Simulation summary

According to DFT-r2SCAN, RbK2BN2 (I4/mmm, #139) has a first-neighbor distance r(B–N) of 1.35 angstrom, a first-neighbor distance r(K–N) of 2.76 angstrom and a first-neighbor distance r(Rb–B) of 3.25 angstrom.
According to DFT-r2SCAN, Ba2Sr (P-3m1, #164) has a shortest Ba–Ba distance of 4.31 angstrom and a shortest Sr–Sr distance of 4.31 angstrom.
According to r²SCAN+rVV10, K3LaP2S8 (P2_1/c, #14) has a first-neighbor distance r(P–S) of 2.00 angstrom, a first-neighbor distance r(La–S) of 2.90 angstrom and a first-neighbor distance r(K–S) of 3.11 angstrom.
According to r²SCAN+rVV10, RbCeGeS4 (P2_1/m, #11) has a first-neighbor distance r(Ge–S) of 2.19 angstrom, a first-neighbor distance r(Ce–S) of 2.87 angstrom and a first-neighbor distance r(Rb–S) of 3.32 angstrom.
At the DFT-r2SCAN level, VFe4Ni15 (P4/mmm, #123) shows a first-neighbor distance r(Fe–Ni) of 2.47 angstrom, a shortest Ni–Ni distance of 2.48 angstrom and a first-neighbor distance r(V–Ni) of 2.48 angstrom.
According to DFT-r2SCAN, Au5InGe (P4/mmm, #123) has a first-neighbor distance r(Au–Ge) of 2.65 angstrom, a shortest Au–Au distance of 2.93 angstrom and a first-neighbor distance r(Au–In) of 2.93 angstrom.
According to DFT-r2SCAN, Rh2Ir3Cu (C2/c, #15) has a shortest Ir–Ir distance of 2.60 angstrom, a shortest Cu–Cu distance of 2.61 angstrom and a first-neighbor distance r(Rh–Cu) of 2.65 angstrom.
At the r²SCAN+rVV10 level, RbLiPaS3 (Cmcm) shows a first-neighbor distance r(Li–S) of 2.39 angstrom, a first-neighbor distance r(Pa–S) of 2.75 angstrom and a first-neighbor distance r(Rb–S) of 3.35 angstrom.
According to DFT-r2SCAN, EuNi2SiP (I4mm, #107) has a first-neighbor distance r(Ni–P) of 2.29 angstrom, a first-neighbor distance r(Ni–Si) of 2.30 angstrom and a first-neighbor distance r(Eu–P) of 3.05 angstrom.
According to DFT-r2SCAN, TlAg2CaF8 (P2/m) has a first-neighbor distance r(Ag–F) of 2.20 angstrom, a first-neighbor distance r(Tl–F) of 2.20 angstrom and a first-neighbor distance r(Ca–F) of 2.33 angstrom.
At the r²SCAN+U level, NaBa4Pu3O12 (C2/m) shows a first-neighbor distance r(Pu–O) of 1.99 angstrom, a first-neighbor distance r(Na–O) of 2.40 angstrom and a first-neighbor distance r(Ba–O) of 2.67 angstrom.
According to r²SCAN+rVV10, C16H10CdN4O4S2 (P-1, #2) has a first-neighbor distance r(Cd–O) of 2.19 angstrom.
According to DFT-r2SCAN, SrCuMnS3 (P21/m) has a first-neighbor distance r(Cu–S) of 2.27 angstrom, a first-neighbor distance r(Mn–S) of 2.49 angstrom and a first-neighbor distance r(Sr–S) of 2.99 angstrom.
According to DFT-r2SCAN, Y3Zr3TaN8 (R-3m, #166) has a first-neighbor distance r(Ta–N) of 2.13 angstrom, a first-neighbor distance r(Zr–N) of 2.27 angstrom and a first-neighbor distance r(Y–N) of 2.39 angstrom.
According to r²SCAN+U, Ac3AgCo2O9 (Cc, #9) has a first-neighbor distance r(Co–O) of 1.89 angstrom, a first-neighbor distance r(Ag–O) of 2.12 angstrom and a first-neighbor distance r(Ac–O) of 2.49 angstrom.
At the DFT-r2SCAN level, La2MgAg3Ga4 (P-4m2, #115) shows a first-neighbor distance r(Ag–Ga) of 2.54 angstrom, a first-neighbor distance r(Mg–Ga) of 2.71 angstrom and a first-neighbor distance r(La–Ga) of 3.36 angstrom.
At the DFT-r2SCAN level, CaLa2YFe (P4/mmm, #123) shows a first-neighbor distance r(La–Fe) of 2.72 angstrom, a first-neighbor distance r(Y–Fe) of 2.84 angstrom and a first-neighbor distance r(Ca–Y) of 3.85 angstrom.
At the r²SCAN+rVV10 level, C14H17ClN2 (P-1) shows a first-neighbor distance r(H–N) of 1.05 angstrom, a first-neighbor distance r(C–H) of 1.08 angstrom, a shortest C–C distance of 1.39 angstrom, a shortest N–N distance of 1.45 angstrom and a first-neighbor distance r(H–Cl) of 2.06 angstrom.
According to r²SCAN+rVV10, La4RhPSe2 (P2/m, #10) has a first-neighbor distance r(La–Rh) of 2.86 angstrom, a first-neighbor distance r(La–P) of 2.95 angstrom and a first-neighbor distance r(La–Se) of 3.07 angstrom.
According to r²SCAN+rVV10, Sr4GaSb4 (P4_2/nmc, #137) has a first-neighbor distance r(Ga–Sb) of 2.69 angstrom and a first-neighbor distance r(Sr–Ga) of 3.24 angstrom.
At the DFT-r2SCAN level, CuMg2WO6 (P2_1/c, #14) shows a first-neighbor distance r(Cu–O) of 1.84 angstrom, a first-neighbor distance r(W–O) of 1.89 angstrom and a first-neighbor distance r(Mg–O) of 2.02 angstrom.
According to r²SCAN+rVV10, C3H12CuN2O9S (P-1) has a first-neighbor distance r(H–O) of 0.98 angstrom, a first-neighbor distance r(N–H) of 1.02 angstrom, a first-neighbor distance r(H–C) of 1.09 angstrom, a first-neighbor distance r(C–O) of 1.26 angstrom, a first-neighbor distance r(O–S) of 1.47 angstrom and a first-neighbor distance r(Cu–O) of 1.96 angstrom.
According to DFT-r2SCAN, FeNi6Zn5 (Cmmm) has a first-neighbor distance r(Fe–Ni) of 2.46 angstrom and a first-neighbor distance r(Ni–Zn) of 2.46 angstrom.
According to DFT-r2SCAN, Ca5Sn2Sb (I4/mcm, #140) has a shortest Sn–Sn distance of 2.93 angstrom, a first-neighbor distance r(Ca–Sn) of 3.21 angstrom and a first-neighbor distance r(Ca–Sb) of 3.42 angstrom.
At the r²SCAN+rVV10 level, Cs2USbS6 (R-3m) shows a first-neighbor distance r(U–S) of 2.49 angstrom, a first-neighbor distance r(Sb–S) of 2.51 angstrom and a first-neighbor distance r(Cs–S) of 3.70 angstrom.
At the DFT-r2SCAN level, La3Ni6P5 (Pmmn, #59) shows a first-neighbor distance r(Ni–P) of 2.24 angstrom, a shortest Ni–Ni distance of 2.44 angstrom, a first-neighbor distance r(La–P) of 2.95 angstrom and a first-neighbor distance r(La–Ni) of 2.99 angstrom.
According to r²SCAN+rVV10, WCl6 (R-3, #148) has a first-neighbor distance r(W–Cl) of 2.29 angstrom.
At the DFT-r2SCAN level, V2CoRh3 (Cmmm, #65) shows a first-neighbor distance r(V–Rh) of 2.57 angstrom and a first-neighbor distance r(Co–Rh) of 2.61 angstrom.
According to r²SCAN+rVV10, Ag4SnBr6 (Cm, #8) has a first-neighbor distance r(Sn–Br) of 2.79 angstrom and a first-neighbor distance r(Ag–Br) of 2.81 angstrom.
At the r²SCAN+U level, CaAc3Mn4O12 (Amm2) shows a first-neighbor distance r(Mn–O) of 1.95 angstrom, a first-neighbor distance r(Ca–O) of 2.49 angstrom and a first-neighbor distance r(Ac–O) of 2.60 angstrom.
At the DFT-r2SCAN level, Sc3Rh2Ge3 (Cmcm, #63) shows a first-neighbor distance r(Rh–Ge) of 2.42 angstrom and a first-neighbor distance r(Sc–Ge) of 2.78 angstrom.
According to r²SCAN+rVV10, FrAgPaS3 (Cmcm, #63) has a first-neighbor distance r(Ag–S) of 2.50 angstrom, a first-neighbor distance r(Pa–S) of 2.77 angstrom and a first-neighbor distance r(Fr–S) of 3.57 angstrom.